{"compound": "wurtzite aluminum nitride", "space_group": "P6₃mc", "system": "vacancy–scandium defect pair (V_Al–Sc_Al), charge -2, spin 1/2, about C1 symmetry, nucleus: Al with 4 N at 1.88 to 1.90 Å, 4.6 Å from the atom with the most spin", "method": "r2SCAN on HSE06 geometries", "remark": "the isotropic part lacks core polarization", "²⁷Al isotropic hyperfine coupling constant [MHz]": 6.11, "²⁷Al anisotropic hyperfine constant b (A∥ = a + 2b) [MHz]": 1.14}
{"compound": "α-aluminum oxide", "space_group": "R3̄c", "system": "magnesium–calcium defect pair (Mg_Al–Ca_Al), charge -1, spin 1/2, about C1 symmetry, nucleus: Al with 6 O at 1.82 to 1.98 Å, 1.92 Å from the atom with the most spin", "method": "DD-PBE0 on HSE06 geometries", "remark": "the isotropic part lacks core polarization", "²⁷Al isotropic hyperfine coupling constant [MHz]": -18.3, "²⁷Al anisotropic hyperfine constant b (A∥ = a + 2b) [MHz]": 0.56}